As4Te3S3 in Cm
functional: r2SCAN+D4
remark: doubtful: it includes the strain energy of another functional's geometry
energy of mixing from As2Te3 and As2S3 in the C2/m structure: 20.58 meV/atom